DFT results

We ran r2SCAN molecular dynamics on the recoil ejection of O from the surface of amorphous Al₂O₃ with no surface termination (single recoil event of 12.44 eV, O knocked outward at 0° to the surface normal, starting 0.71 Å below the highest atom, 3 O-Al bonds to the substrate, 1.11 nm² supercell at 0 K) (remark: a learned potential made the glass) and found that its upward displacement of the O atom at 4.48 fs is 0.54 Å, its upward displacement of the O atom at 9.44 fs is 1.07 Å, its upward displacement of the O atom at 14.34 fs is 1.51 Å, its upward displacement of the O atom at 21.62 fs is 2.02 Å, its upward displacement of the O atom at 30.29 fs is 2.53 Å and its upward displacement of the O atom at 40.03 fs is 3.02 Å.